Simulation summary

Calculations on O_i at the a-SiO₂/a-InGaZnO₄ interface (model no. 2) (1.9 Å from interface 2 in a-SiO₂, bonded to 1 O for q = +1 and to 1 In + 1 Si for q = -2) with TASK (remark: one site in one model; one charge is only metastable; includes a wider rearrangement of the stack; the defect moves or rebonds away from this site; not converged with the cell's size; the same calculation in HSE06 missed its lab check) yield a transition level above valence band of amorphous InGaZnO4 (-1/-2) of -0.17 eV.